DFT results

Within HSE06, the (1 0 1) facet of CaBa2Si4B2O14 (I-42m) (top layer SiO, then O, from the bulk band edges) is found to have an electron affinity of 0.3 eV. The (1 0 0) facet of spurrite Ca5Si2O11C (top layer O, then C, from the bulk band edges) was studied in HSE06, where its electron affinity equals 1.0 eV. Within HSE06, the (10-11) surface of Ba7Zr(BO3)6 (R-3) (ending in Ba over 2 O, from the bulk band edges) is found to have an electron affinity of -0.8 eV. Within HSE06, the (1 1 -1) facet of Ag2P2O7 (C2/m) (top layer O, then O, from the bulk band edges) is found to have an electron affinity of 6.4 eV. The (116) surface of Sr2Ca2As2O (I4/mmm) (ending in half a plane of Sr2O over As, from the bulk band edges) was studied in r2SCAN+rVV10, where its electron affinity equals 2.3 eV. The (0 0 1) facet of PtZnMgO4 (Imma) (top layer Zn, then 2 O, from the bulk band edges) was studied in HSE06, where its electron affinity equals 2.9 eV. Within HSE06, the (10-10) facet of VCaSrF6 (P-31c) (top layer Ca (out of CaVF2), then 2 F, VF2 (out of CaVF2) and 2 F, from the bulk band edges) is found to have an electron affinity of -0.2 eV. The (1-10) surface of Cu4Mo5O17 (P-1) (ending in O over Cu, O and 2 O, from the bulk band edges) was studied in r²SCAN, where its electron affinity equals 5.2 eV. The (1 1 -1) facet of Cd2Mg2Te3Se (C2) (top layer MgCdTeSe, then CdTe, from the bulk band edges) was studied in HSE06, where its electron affinity equals 3.8 eV. Within HSE06, the (1 1 0) facet of K2Be(SeO4)2·2H2O (P21/c) (top layer OH (out of O3H3), then H (out of SeH), O (out of O2H), OH (out of O2H), Se (out of SeH), O2H2 (out of O3H3) and 2 O, from the bulk band edges) is found to have an electron affinity of 2.5 eV. As measured, Cu2O (cuprite, Pn-3m) has an electron affinity of 3.1 eV (300 K, approximate value). Within HSE06, the (0 1 0) facet of Cu2O (Cmcm) (top layer Cu, then O, from the bulk band edges) is found to have an electron affinity of 3.3 eV. The (0 0 1) facet of VYO4 (Cmcm) (top layer a half-occupied layer of Y, then O, from the bulk band edges) was studied in HSE06, where its electron affinity equals 2.0 eV. The (1 0 0) facet of AlGaO3 (Pna21) (top layer 3 O, then 2 O, from the bulk band edges) was studied in HSE06, where its electron affinity equals 3.3 eV. Within r²SCAN, the (10-10) surface of K6CdO4 (P63mc) (ending in K over 2 K, from the bulk band edges) is found to have an electron affinity of -0.1 eV. Within HSE06, the (10-10) facet of InNiLa3S7 (P63) (top layer S, then S and La, from the bulk band edges) is found to have an electron affinity of 3.3 eV. The (11-20) surface of Tl3AsO4 (P63) (ending in Tl over TlO, from the bulk band edges) was studied in HSE06, where its electron affinity equals 2.4 eV. The (1 1 -1) facet of NiCaH3BP2O10 (C2/c) (top layer O (out of HO), then O, from the bulk band edges) was studied in r2SCAN+U, where its electron affinity equals 2.2 eV. The (010) surface of CaSn2O5 (P-1) (ending in O over O and Ca, from the bulk band edges) was studied in r²SCAN, where its electron affinity equals 4.2 eV. Within r²SCAN, the (0 0 1) facet of WYN3 (P21/m) (top layer N, then W, from the bulk band edges) is found to have an electron affinity of 4.4 eV. The (10-110) surface of MgVO2 (R-3m) (ending in O over MgV, from the bulk band edges) was studied in r2SCAN+U, where its electron affinity equals 1.8 eV. Within r2SCAN+rVV10, the (100) surface of MnW2Se2S4 (Pc) (ending in Se over Mn, from the bulk band edges) is found to have an electron affinity of 4.5 eV. Within r2SCAN+rVV10, the (0 0 1) facet of BiSrLi (Pnma) (top layer Li, then Bi, from the bulk band edges) is found to have an electron affinity of 1.9 eV. Within HSE06, the (1 1 0) facet of ZrCaGeO5 (P-1) (top layer 2 O, then O, from the bulk band edges) is found to have an electron affinity of 2.5 eV. Within HSE06, the (010) surface of BaCoP2O7 (P-1) (ending in O over O and O, from the bulk band edges) is found to have an electron affinity of 2.5 eV. Within r2SCAN+U, the (1 1 0) facet of TiNa2Cl4 (Pbam) (top layer Na, then Cl, from the bulk band edges) is found to have an electron affinity of 1.9 eV. The (1 0 1) facet of InAg2BSe4 (I-4) (top layer Ag, then Se, from the bulk band edges) was studied in HSE06, where its electron affinity equals 4.3 eV. Experiment gives ZnGeAs2 (chalcopyrite, I-42d) an electron affinity of 4.2 eV. Within r²SCAN, the (0 0 1) facet of chalcopyrite ZnGeAs2 (I-42d) (top layer a half-occupied layer of As, then ZnGe, from the bulk band edges) is found to have an electron affinity of 4.5 eV. The (0 0 1) facet of Ta2AgF12 (P-1) (top layer F, then F and TaF, from the bulk band edges) was studied in HSE06, where its electron affinity equals 7.6 eV. The (1 1 1) facet of Zn2CsHP2O8 (Cmce) (top layer a half-occupied layer of Cs, then 2 O, from the bulk band edges) was studied in HSE06, where its electron affinity equals 1.4 eV. Within HSE06, the (0 1 0) facet of YLiKF5 (P21/c) (top layer F, then Li, from the bulk band edges) is found to have an electron affinity of 0.3 eV. The (0 0 1) facet of anti-Ruddlesden–Popper Ca4As2O (top layer Ca, then As, from the bulk band edges) was studied in HSE06, where its electron affinity equals 2.0 eV. Within r²SCAN, the (0 0 1) facet of double perovskite BiNdSr2O6 (top layer O, then 2 Sr, from the bulk band edges) (remark: 4f levels left out) is found to have an electron affinity of 2.1 eV.